Simulation summary

When gaseous AlC8H20NO in the saturated vapor over solid Al2(C6H14NO)2(Me)4 (C6H14NO has SMILES CC(C)N([O-])C(C)C) (molecular crystal, space group P-1, 1 formula unit per primitive cell) is calculated with r²SCAN+rVV10//rev-vdW-DF2 (remark: the same calculation in rev-vdW-DF2 missed its lab check on differences between like compounds; melting and decomposition are ignored; a very soft mode may overstate the entropy and pressure), the molar fraction at a saturation vapour pressure of 1 Torr is 0.00091.

When gaseous Zr2(thd)2(OiPr)6 in the saturated vapor over solid Zr2(thd)2(OiPr)6 (molecular crystal, space group P-1, 1 formula unit per primitive cell, an ordered model of a disordered crystal) is calculated with r²SCAN+rVV10//rev-vdW-DF2 (remark: the same calculation in rev-vdW-DF2 missed its lab check on differences between like compounds; melting and decomposition are ignored; a very soft mode may overstate the entropy and pressure), the molar fraction at a saturation vapour pressure of 1 Torr is 0.19.

We ran r²SCAN-D4//rev-vdW-DF2 on gaseous AgC5F6HN2 in the saturated vapor over solid Ag3(C5HF6N2)3 (C5HF6N2 has SMILES FC(F)(F)c1cc(C(F)(F)F)[n-]n1) (molecular crystal, space group P-1, 2 formula units per primitive cell, an ordered model of a disordered crystal) (remark: the same calculation in rev-vdW-DF2 missed its lab check on differences between like compounds; melting and decomposition are ignored; this method overstates metal-organics' vapor pressures, on average over tenfold; a very soft mode may overstate the entropy and pressure) and found that its molar fraction at a saturation vapour pressure of 1 Torr is 4.2e-14.

We ran r²SCAN+rVV10//rev-vdW-DF2 on gaseous AgC10H17N2 in the saturated vapor over solid Ag4(C10H17N2)4 (C10H17N2 has SMILES CC1(C)CC2CC(C)(C)[N-]C2=N1) (molecular crystal, space group Fddd, 2 formula units per primitive cell, an ordered model of a disordered crystal) (remark: the same calculation in rev-vdW-DF2 missed its lab check on differences between like compounds; melting and decomposition are ignored) and found that its molar fraction at a saturation vapour pressure of 1 Torr is 4.3e-11.

We ran rev-vdW-DF2 on gaseous GaC6H16NO in the saturated vapor over solid Ga2(C2H6NO)2(Et)4 (C2H6NO has SMILES NCC[O-]) (molecular crystal, space group P21/c, 2 formula units per primitive cell, hypothetical packing copied from the Al analogue) (remark: this method missed its lab check on differences between like compounds; melting and decomposition are ignored; this method overstates metal-organics' vapor pressures, on average over tenfold; the molecule's bonding changes as it leaves the crystal; this functional's sublimation energies depend on the pseudopotentials) and found that its molar fraction at a saturation vapour pressure of 1 Torr is 0.49.

When gaseous AlC9H23N2O in the saturated vapor over solid Al2(C7H17N2O)2(Me)4 (C7H17N2O has SMILES CN(C)CC([O-])CN(C)C) (molecular crystal, space group P-1, 1 formula unit per primitive cell, hypothetical packing copied from the In analogue, an ordered model of a disordered crystal) is calculated with r²SCAN+rVV10//rev-vdW-DF2 (remark: the same calculation in rev-vdW-DF2 missed its lab check on differences between like compounds; melting and decomposition are ignored), the molar fraction at a saturation vapour pressure of 1 Torr is 0.053.

When gaseous HfC10H27N3Si in the saturated vapor over solid Hf2(C6H15NSi)2(NMe2)4 (C6H15NSi has SMILES CC(C)(C)[Si](C)(C)[N-2]) (molecular crystal, space group P21/c, 2 formula units per primitive cell) is calculated with r²SCAN-D4//rev-vdW-DF2 (remark: the same calculation in rev-vdW-DF2 missed its lab check on differences between like compounds; melting and decomposition are ignored; this method overstates metal-organics' vapor pressures, on average over tenfold), the molar fraction at a saturation vapour pressure of 1 Torr is 1.2e-31.